Calculations on the reaction 5 MoH2Cp2(g) + 3 SiCl4(g) + 28/3 H2(g) → Mo5Si3(s) + 50/3 CH3CCH(g) + 12 HCl(g) with ωB97M(2) with measured sublimation enthalpies and rev-vdW-DF2's formation energy of the solid (remark: the same calculation in ωB97M-V missed its lab check) yield a reaction enthalpy at 298 K of 25.43 eV.